Calculated properties

Q: What does r²SCAN give for SrPt2Al2 (103) in I4/mmm?
A: The specific surface energy is 1.06 J/m2.

Task: estimate the r2SCAN+rVV10 result for P6422 TaSi2(0001) on F-43m CdSe(110) (remark: this method failed a lab check: work of separation).
Answer: ideal work of separation (W_sep) 1.23 J/m2

Q: What does r²SCAN give for the interface between VSi2 and Si(001)?
A: The interface energy E_int is 1.69 J/m2.

Q: What does r2SCAN+rVV10 give for cubic Al(100)/rhombohedral CdCN2(01-12) (remark: this method failed a lab check: work of separation)?
A: The ideal work of separation (W_sep) is 0.843 J/m2.